InGaZnO4 (P2/m), interstitial O, Ga and Zn ordered in rows, charge -2, C1 symmetry by r2SCAN meta-GGA (remark: the defect has a further local mode, which wasn't calculated; may depend on the cell's size and k-points) → oxygen–gallium bond distance in the defect center 1.869 Å, total spin magnetic moment 0 μB